With r²SCAN, we obtain for ordered Sn0.1Ge0.8Si0.1 [Cm, monoclinic] a formation energy of 0.0 eV per atom.

With GFN1-xTB (tight binding), we obtain for InGaP2 [P3m1] (-0.8% biaxial strain in the (0001) plane) a lowest optical phonon at the zone centre (negative if imaginary) of 53.25 cm⁻¹.

With revPBE, we obtain for CTi2O6 [C2, monoclinic] (remark: doubtful) a mean electron effective mass of 1.96 electron masses.

Calculations on ordered Y3Sc0.5Ga0.5N4 [C2/m, monoclinic] with GGA-PBEsol (remark: doubtful: the gap is so narrow that the bands may be inverted) yield a mean electron effective mass of 0.19 electron masses.

Calculations on NiCo3Cu4 [P4/mmm, tetragonal] with EAM (force field) yield a shear modulus (Hill average) of 65.09 GPa, a Young's modulus (Hill average) of 170.1 GPa, an elastic constant C11 of 265.2 GPa, an elastic constant C12 of 60.85 GPa, an elastic constant C13 of 121.1 GPa and an elastic constant C33 of 185.8 GPa.

Calculations on zinc germanium nitride (ZnGeN2) [P3m1, trigonal] with GGA-PBE yield a density of 5.752 g/cm³, a mean distance to the nearest neighbour of 1.899 Å, a lattice constant a of 3.214 Å, a lattice constant c of 5.358 Å and a shortest distance from Zn to another atom of 1.982 Å.

With GGA-PBEsol, we obtain for Ga2Al2SbAs3 [Fmm2] (+5.4% shear strain between [001] and [010]) a hole mass (harmonic mean over directions) of 0.121 m_e, an energy relative to the unstrained cell of 10.51 meV/atom and a shear stress of 2.557 GPa.

With PBE0, we obtain for CdTeO4 [F-43m] (at 1.5 GPa) a calculated band gap of 4.3 eV.